Formula & Case & Functional & Remark & Result \\
\hline
Cl_i in a-InGaZnO4 (quench rate 3 K/ps) & where the charge -1 state is a chloride ion with Cl bound to one Zn at 2.33 Å and one Ga at 2.35 Å, Fermi energy at the conduction band edge, relative to half a Cl2 molecule & DFT-r2SCAN & a learned potential made the glass; not checked against measurements; one site in one model & formation energy (charge -1) -0.43 eV \\
substitutional N at the O site in amorphous Ga2O3 & O site, d(Ga–O) = 1.86, 1.90, 1.92 Å in the defect-free cell, EF = E_CBM, chemical potentials from ½N2 and ½O2 & DFT-r2SCAN & a learned potential made the glass; not checked against measurements, and a related check on crystals missed; a single hole may be bound too weakly; one site in one model & formation energy (charge 0) 4.84 eV \\
adsorbed AlH2 on Al-terminated Al3Ta(110) & - & optB88-vdW//rev-vdW-DF2 & the same calculation in rev-vdW-DF2 missed its lab check & formation energy (against Al(s) and H2(g)) -0.21 eV \\
Si vacancy near the interface of HfO2/SiO2 on Si0.75Ge0.25(001) strained to Si & 1.7 Å into the Si0.75Ge0.25 from interface 1, the upper (001) face of Si0.75Ge0.25 against SiO2, at a site bonded to 1 Ge + 3 Si, Fermi level at the VBM of Si0.75Ge0.25, against Si & DFT-r2SCAN & one site in one model; includes a wider rearrangement of the stack; not checked against measurements & formation energy (charge -1) 3.30 eV \\